| crystal | symmetry | system | theory | remark | specific surface energy [J m-2] |
|---|---|---|---|---|---|
| Ag2ErIn | Fm-3m, cubic | (1 1 0)-oriented surface, 7.3 Å slab | DFT-r2SCAN | - | 1.0 |
| Hf4NiSn | P4/mcc | (101) surface, 8.4 Å film | DFT-HSE06 | doubtful: it includes the strain energy of another functional's geometry | 1.7 |